Computed values

OFR2 run on TiPt2Se3Te3 (P3m1), on the lattice of HfPt2Se3Te3 finished: DOS near EF (about ±0.2 eV) = 0.290 states/eV per atom
DFT-r2SCAN run on CaNiN (P4/mmm), -1.6% uniaxial strain along [001] finished: DOS near EF (about ±0.2 eV) = 0.447 states/eV per atom, Fermi-surface average of vF = 5.058 10⁵ m/s, strain energy = 5.984 meV/atom, uniaxial stress (tension positive) = -8.550 GPa
vdW-DF run on IrPd2 (I4/mmm) finished: DOS near EF (about ±0.2 eV) = 1.808 states/eV per atom, Fermi-surface average of vF = 3.127 10⁵ m/s
HISS run on TiNbPd8 (P4/m) finished: DOS near EF (about ±0.2 eV) = 0.594 states/eV per atom
DFT-PBEsol run on Ti2CoNi (I4/mmm) finished: DOS near EF (about ±0.2 eV) = 1.300 states/eV per atom
DFT-PBEsol run on PtPd2NiGe4 (Pm) finished: DOS near EF (about ±0.2 eV) = 0.287 states/eV per atom
BEEF-vdW run on Cu3AsTe4 (I-42m) finished: DOS near EF (about ±0.2 eV) = 0.374 states/eV per atom
revTPSS run on NaTiS2 (P-3m1) finished: DOS near EF (about ±0.2 eV) = 0.592 states/eV per atom, Fermi-surface average of vF = 3.207 10⁵ m/s
DFT (LDA) run on HfSnPtTe6 (P3m1) finished: DOS near EF (about ±0.2 eV) = 0.350 states/eV per atom
DFT-PBEsol run on PdSn3 (Pmmn), +0.5% biaxial strain in the (001) plane (remark: doubtful: the k-mesh, or the interpolation on it, may be too coarse) finished: DOS near EF (about ±0.2 eV) = 0.447 states/eV per atom
PBEsol+SOC run on YMnNiGe2 (I-4m2) finished: DOS near EF (about ±0.2 eV) = 0.836 states/eV per atom, maximum local spin moment = 2.773 μ_B, highest atom-resolved orbital moment mL in absolute value = 0.007 μ_B
DFT-r2SCAN run on MgNi8 (I4/mmm) finished: DOS near EF (about ±0.2 eV) = 1.067 states/eV per atom, spin polarization P close to the Fermi level = -69.86 %, maximum local spin moment = 0.628 μ_B
r2SCAN+D3(BJ) run on HgTe (P-3m1) finished: DOS near EF (about ±0.2 eV) = 0.105 states/eV per atom
DFT-r2SCAN run on InHf5N4 (C2/m) finished: DOS near EF (about ±0.2 eV) = 0.559 states/eV per atom
DFT (LDA) run on ZrNbCN (Pmma), +1% biaxial strain in the (001) plane, other dimensions held finished: DOS near EF (about ±0.2 eV) = 0.261 states/eV per atom
HSE06+D3(BJ) run on HgI (F-43m), at 0.5 GPa finished: DOS near EF (about ±0.2 eV) = 0.641 states/eV per atom, Fermi-surface average of vF = 4.755 10⁵ m/s
PBEsol+SOC run on MnFe2Pb3 (Cmmm) finished: DOS near EF (about ±0.2 eV) = 0.790 states/eV per atom, maximum local spin moment = 3.231 μ_B, highest atom-resolved orbital moment mL in absolute value = 0.090 μ_B
optPBE-vdW run on FeMg6Ge2 (P-62m) finished: DOS near EF (about ±0.2 eV) = 0.480 states/eV per atom, spin polarization P close to the Fermi level = -18.63 %, maximum local spin moment = 1.935 μ_B
DFT-r2SCAN run on RhAl3 (P63/mmc) finished: DOS near EF (about ±0.2 eV) = 0.171 states/eV per atom
vdW-DF-cx run on Nb2N (I41/amd) finished: DOS near EF (about ±0.2 eV) = 0.517 states/eV per atom
LAK run on HfTi4N5 (Immm), +0.5% uniaxial strain along [010] finished: DOS near EF (about ±0.2 eV) = 0.398 states/eV per atom
DFT-r2SCAN run on Ti6IrPd (Pm-3) finished: DOS near EF (about ±0.2 eV) = 1.341 states/eV per atom
r2SCAN-L run on CrC (Cmcm) finished: DOS near EF (about ±0.2 eV) = 0.591 states/eV per atom, Fermi-surface average of vF = 3.543 10⁵ m/s
DFT-PBEsol run on Ti4W5 (P-3m1), -1% biaxial strain in the (10-10) plane finished: DOS near EF (about ±0.2 eV) = 1.292 states/eV per atom, strain energy = 2.563 meV/atom, mean in-plane stress σ∥ (positive = tensile) = -2.874 GPa